DFT results

orthorhombic Ca₂Ag₅Al₅ (space group Amm2) / r²SCAN / ε″ (interband, 3 eV) 13 / ε″ (interband, 5 eV) 4.3
θ-tantalum mononitride (space group P-6m2) / r²SCAN / ε″ (interband, 3 eV) 13 / ε″ (interband, 5 eV) 9.6